crystal  space group  system  theory  remark  result
isolated Pt adatom on strained Al(111) (in-plane ε_xx = ε_yy = −1.5%)  -  -  r2SCAN+rVV10  -  d(ad–Al), shortest, most stable site 2.36 Å; adsorption height at the most stable site, measured from the clean surface's topmost atom 1.65 Å; magnitude of the adatom's Hirshfeld magnetic moment (spin only) at the lowest-energy site 0.00 μ_B; hcp-site energy referenced to the fcc site 0.080 eV
short-circuited ZrN(111)/HfO₂(001)/ZrN(111) capacitor with a polar Pca2_1 film and N-terminated electrodes  -  abrupt monodomain MFM stack, ferroelectric of 8 cation layers, rs-ZrN strained to its lattice, P with respect to cubic fluorite  RPBE on r2SCAN+rVV10 geometries  not checked against measurements; the electrode is strained by up to 6.9%; an electrode reconstructed  out-of-plane E-field in the film (negative if depolarizing) 8.4 MV/cm
amorphous SiO₂ with a surface OH density of 4.1 nm⁻²  -  band of the Si-O stretch of OH bonded to Hf and Si (one mode per cell) at the reacting site before the step O-H* + O-HfI3* → (O)2HfI2* + HI (earlier: HfI4 binds at O-H and loses I as HI), A_cell = 1.5 nm²  r2SCAN+rVV10  such values missed their lab check in r2SCAN+rVV10; one small patch, and a learned potential made the glass  band position (harmonic approximation) 865 cm⁻¹
acid hydrolysis of the Si–Br bond in Si(SiH₃)₃–Br (a cluster model of halogen-etched silicon) by H₃O⁺ in aqueous solution  -  4 added explicit waters, c(etchant) = 1 mol/L, along the associative path  LC-ωPBE-D3(BJ)/SMD//B3LYP-D4  this method missed its lab check; the change with temperature is unreliable; rough, as its top isn't a saddle; probably too high, as the hydronium must stay beside the bond  log10 k (Eyring, per bond, k in s⁻¹, 80 °C, 1 M etchant) 4.1; log10 k (Eyring, per bond, k in s⁻¹, 160 °C, 1 M etchant) 3.9
GaN(0001), with OH on three in four of the top Ga atoms and H2O on the rest  -  Mo atom (in F6Mo; bonded to 6 F, and to O of the surface) of reacted MoF6 (turned into F6MoO (with O from the slab, on Ga)), coverage 0.95 per nm²  PBEsol ΔSCF on r2SCAN+rVV10 geometries  not checked against measurements; the slab has an unscreened polarization field; the surface is metastable, as it has a lower form; other products may be lower; less sure, as electrons probably drifted into a level that the hole pulls down; less sure for a transition metal in a compound  Mo 3d5/2 BE shift from Mo with 6 bonded F neighbors in MoF₆ vapor -4.29 eV
the reaction Al(CH3CH(CH2)CH3)(acac)* → Al(CH3CH(CH2)CH3)* + acac* on Al/Ru-terminated RuAl(110)  -  acac: acetylacetonate  optB88-vdW//rev-vdW-DF2  this method puts whole depositions too far uphill  ΔE_rxn (species adsorbed separately) 0.60 eV
dimerized Si₀.₅Ge₀.₅(100)-(2×1) with all dimer atoms singly capped by chlorine  -  etch step (*Ge)GeCl3 + Cl2(g) → *GeCl + GeCl4(g) (Cl2 breaking the last Ge-Ge back bond; once the site has reacted with 2 Cl2), Ge site with initial bond lengths Ge–Cl 2.17, 2.17, 2.19 Å and Ge–Ge 2.57 Å, 2.57 Å bond cleaved, 1.22 nm² cell  r2SCAN+rVV10  not checked against measurements; includes the strain of a crowded layer; may include the relief of strain in an etched pit; one random arrangement of the alloy  ΔE (separated reactants → separated products) -3.10 eV
InGaZnO₄ (indium gallium zinc oxide)  #10  W–O complex (W_In–Oᵢ), ordered-cation cell, In site, coordination number 6 (O), d_avg = 2.19 Å, M = 0 μB (q = +1), M = 1 μB (q = 0), metastable at q = +1  HSE06  such values missed their lab check  Franck–Condon relaxation energy in charge state +1 after a vertical transition from charge state 0 0.99 eV; dimensionless Huang–Rhys coupling constant S for the defect relaxing in charge state +1 from its charge 0 geometry 26; effective phonon energy at charge +1, +1/0 configuration coordinate 33 meV; Franck–Condon relaxation energy in charge state 0 after a vertical transition from charge state +1 0.99 eV; dimensionless Huang–Rhys coupling constant S for the defect relaxing in charge state 0 from its charge +1 geometry 26; effective phonon energy at charge 0, +1/0 configuration coordinate 32 meV
AlSb  F-43m  I on Sb's site  HSE06  -  d_NN(I–Al) at q = 0 2.86 Å; magnitude of the I displacement from its lattice site for defect charge 0 0.10 Å; d_NN(I–Al) at q = -2 2.62 Å; magnitude of the I displacement from its lattice site for defect charge -2 1.57 Å
Ti  #194  Ir_Ti at the (0001) I2 stacking fault  r2SCAN  this method missed its lab check; this method probably overstates the magnetism  change in fault energy per 1% of sites, estimated for a dilute random solid solution -20.1 mJ/m²
FeF3(01-12) at its fivefold site  -  reaction Fe* + 3 F* + 3 Hacac(g) → Fe vacancy + Fe(acac)3(g) + 3 HF(g) at a top Fe atom (originally bonded to 5 F), 1.33 nm² cell  HSE06-D3(BJ)//r2SCAN+rVV10  r2SCAN+rVV10 missed its lab check on which materials etch; another spin state is close in energy  overall ΔE per removed atom 3.22 eV
rutile O₂Ti  #136  Cr substitutional on Ti (CrTi), charge +1, spin 1/2, about C1 symmetry, nucleus: Ti with 6 O at 1.90 to 2.01 Å, 2.94 Å from the atom with the most spin  HSE06  hardly checked against measurements for such a metal  ⁴⁷Ti isotropic hyperfine coupling constant -8.10 MHz; dipolar hyperfine constant T for ⁴⁷Ti (A∥ = a_iso + 2T) -0.59 MHz
a-In–Ga–Zn–O with cation ratio In:Ga:Zn = 1:2:1  -  Zn atom (bonded to 4 O; 3.02 Å from the defect) at interstitial H (charge -1; as a hydroxyl; nearest metals In at 2.5 Å, Zn at 2.6 Å, In at 2.7 Å, In at 2.7 Å and Zn at 2.8 Å)  HSE06 on r2SCAN geometries  such values missed their lab check; a learned potential made the glass; it may ionize in a larger cell; metals trap two of the electrons, and in HSE06 such forms are almost never as stable as charge +1; includes a lasting rearrangement of the glass  ⁶⁷Zn quadrupole coupling C_Q (eQV_zz/h) -23.1 MHz
gas-phase dissociation LaH(OiPr)2⁻ → La(OiPr)2 + H⁻  -  -  ωB97M-V//ωB97X-D3(BJ)  not checked against measurements  ΔE_diss(0 K) 2.57 eV
gaseous TaF5(C2H4)  -  name: (ethylene)pentafluorotantalum  G0W0@ωB97X-D3(BJ)//ωB97X-D3(BJ)  not checked against measurements  ionization energy of occupied level 1, counted from the highest, degenerate levels grouped 12.1 eV; ionization energy of occupied level 2, counted from the highest, degenerate levels grouped 14.3 eV; ionization energy of occupied level 3, counted from the highest, degenerate levels grouped 14.4 eV; ionization energy of occupied level 4, counted from the highest, degenerate levels grouped 15.1 eV; ionization energy of occupied level 5, counted from the highest, degenerate levels grouped 15.6 eV; ionization energy of occupied level 6, counted from the highest, degenerate levels grouped 15.6 eV
clean Ru(0001)  -  gain peak (mostly the Si-H stretch of SiH bonded to three Ru) in the infrared difference spectrum (after less before, reacting groups only, field normal to the surface, 20 cm-1 line width) of the step SiH3* → SiH2* + H* (earlier: SiH4 dissociates at its bond to H), A_cell = 1.0 nm²  r2SCAN+rVV10  not checked against measurements; other bonds also changed, which the equation doesn't show; the product may have lower forms  IR intensity gain per cell, expressed as a single line of equal peak height 40 km/mol